Simulation summary

| Compound | Space group | Case | Method | Result | measured |
|---|---|---|---|---|---|
| MnTe2 | P-3m1, trigonal | - | r²SCAN+U | formation energy per atom -0.3 eV per atom | MnTe2 (Pa-3): formation enthalpy = -30 kcal/mol (298 K) |
| InHf2GeTe2 | P63/mmc | face: (0 0 1) | DFT-r2SCAN | average surface energy of the equilibrium crystal shape 0.36 J/m2; relative area of the most exposed facet family in the Wulff construction 63 %; flatness of the Wulff construction 3.23; elongation of the equilibrium crystal habit 1; A({001})/A_total from the Wulff construction 63 % | - |
| H4Si2C2OF2 | Imm2, orthorhombic | (051) facet | r²SCAN+rVV10 | surface energy 0.2 J/m2 | - |
| PtCu | P4/mmm | - | DFT-r2SCAN | formation energy per atom -0.2 eV per atom | - |